crystal	symmetry	system	functional	result
monoclinic GeSi2O6	C2, no. 5	uniaxial strain ∥ [001]: -1.6%	rigid-ion Morse (force field)	V/N 14 Å³ per atom
trigonal Ge3C	P3m1, no. 156	-	GFN1-xTB (tight binding)	elastic tensor component C33 208.8 GPa; elastic tensor component C44 33.89 GPa; polycrystalline Poisson's ratio ν (Hill average) 0.352; empirical-model Hv 4.684 GPa; vL (polycrystal) 5.145 km s⁻¹; shear sound speed (polycrystalline) 2.456 km s⁻¹
MoSe2	-	2D form	r²SCAN	CBM depth below vacuum 4.0 eV
ScInGa2O6	R3	-	GGA-PBEsol	V/N 11 Å³ per atom